According to PBEsol, ordered W0.5Mo0.5N (space group #156) has a lowest optical phonon at the zone centre (negative if imaginary) of 92.96 cm⁻¹.
According to MACE-MPA-0 (machine-learned potential), RuCoAl2 (space group P4/mmm) has a lowest optical phonon at the zone centre (negative if imaginary) of 165.1 cm⁻¹.
According to PBEsol, SnGeSi4 (space group Imm2) has a lowest optical phonon at the zone centre (negative if imaginary) of 71.69 cm⁻¹.
At the PBEsol level, TaNbP2 (space group Cm) shows a lowest optical phonon at the zone centre (negative if imaginary) of 142.4 cm⁻¹.
At the PET-MAD-S 1.6 (machine-learned potential) level, Ti2SiGe (space group C2/m) shows a lowest optical phonon at the zone centre (negative if imaginary) of 70.00 cm⁻¹.
At the PET-OMAD-S (machine-learned potential) level, NaLaAg2Zn2 (space group Cm) shows a lowest optical phonon at the zone centre (negative if imaginary) of 65.35 cm⁻¹.
At the PBEsol level, NiPdSi2 (space group #31) shows a lowest optical phonon at the zone centre (negative if imaginary) of 110.5 cm⁻¹.
According to LDA, GeBi2Se2Te2 (space group #160) has a lowest optical phonon at the zone centre (negative if imaginary) of 39.36 cm⁻¹.
At the SevenNet-l3i5 (machine-learned potential) level, PtIrSi2 (space group #11) shows a lowest optical phonon at the zone centre (negative if imaginary) of 22.23 cm⁻¹.
At the PBEsol level, ordered Cd0.25Hg0.25Zn0.5S (space group #8) shows a lowest optical phonon at the zone centre (negative if imaginary) of 30.53 cm⁻¹.
At the EAM (force field) level, PtCo2Fe (space group #47) shows a lowest optical phonon at the zone centre (negative if imaginary) of 74.97 cm⁻¹.
According to MACE-MPA-0 (machine-learned potential), ordered ZnS0.4Se0.4Te0.2 (space group #44) has a lowest optical phonon at the zone centre (negative if imaginary) of 41.14 cm⁻¹.